Calculated properties

V2Sn3Se10 in C2/m, sheet, 1 layer
functional: rVV10
work function: 5.57 eV

YAlCO in P63mc, (11-20) surface plane, t_film = 6.9 Å
functional: DFT-HSE06
surface energy: 1.68 J/m²

ScCo in Pm-3m
functional: HSE03
theoretical band gap: 0.00 eV
expt.: band gap = 0 eV (CsCl type, a metal, no gap)

ZrTi3Pt4Si4 in Pm, Mg(Ti) defect (site 1 of 3), 1 in every 6 substituted
functional: SevenNet-l3i5 (machine-learned potential)
substitution energy: 0.89 eV

YScRuAg in P4mm, (110) surface, 7.0 Å film
functional: DFT-HSE06
theoretical band gap: 0.00 eV

Mg2La3In in P4/mmm, (101) surface plane, t_film = 14.8 Å
functional: PET-MAD-S 1.6 (machine-learned potential)
surface energy: 0.89 J/m²

Cs4La4Bi4SeS in Cmmm
functional: HSEsol
density of states within about 0.4 eV of the Fermi level: 0.325 states/eV per atom

VSe2 in P-6m2, sheet, 1 layer
functional: rVV10
net moment: 0.33 μB per atom